Calculated properties

Formula, Space group, Method, Result
CaMg₃In₇, Cmcm, r²SCAN, distance between the nearest magnesium and indium atoms 2.99 Å; first-neighbor distance r(In–In) 3.07 Å; distance between the nearest calcium and indium atoms 3.29 Å
Rb₃AuS₂, R-3c, r²SCAN+rVV10, m_e* in the ab plane 0.93 mₑ; effective electron mass in the c direction 0.30 mₑ
ordered MnFeNiGa₀.₅Al₀.₅, P-4m2, r²SCAN, manganese 3d occupation number per atom 5.7; occupied Mn 3d band centre relative to E_F -2.68 eV; iron 3d occupation number per atom 6.9; occupied Fe 3d band centre relative to E_F -2.12 eV; nickel 3d occupation number per atom 8.9; occupied Ni 3d band centre relative to E_F -2.28 eV
RbCoFeF₆, P-1, r²SCAN+U, m_e* (DOS) 31 mₑ; N_c at room temperature 4.4e+21 per cm³; gap to the next-higher conduction band in the same spin channel 0.03 eV; spin splitting between the conduction band edges 0.00 eV; hole mass 8.8 mₑ; m_dh* 9.2 mₑ